## monoclinic In2Ga2As2BiSb (Pm)
GGA-PBEsol results
excess enthalpy over a mechanical mixture of R3m InGaAsBi and R3m InGaAsSb: 1.548 meV atom⁻¹